Computed values

A neutral V_Ti center in Ti2CN (space group I4_1/amd) (ordered alloy) was studied in r²SCAN (remark: not checked against measurements), where its defect formation energy with the Ti chemical potential set to bulk Ti equals 5.65 eV. Within r2SCAN ΔSCF on r2SCAN+rVV10 geometries, a surface O atom (bonded to 4 Mg, and to C of the adsorbate; 0.3 Å above the adsorbate-free surface's top heavy atom) beside intact adsorbed W(CO)6 on bare (100) face of MgO (surface coverage 0.71 nm⁻²) (remark: its lab check passed, but had no case like this) is found to have an O 1s BE (vs. E_vac of the adsorbate-free surface, one-point calibration to experiment) of 536.09 eV, an oxygen 1s core-electron binding energy shift (ΔCEBE) from the same level in the substrate of 2.22 eV, an O 1s initial-state shift vs. the substrate line of 2.49 eV and a final-state term of ΔEB(O 1s) relative to the substrate peak of -0.27 eV.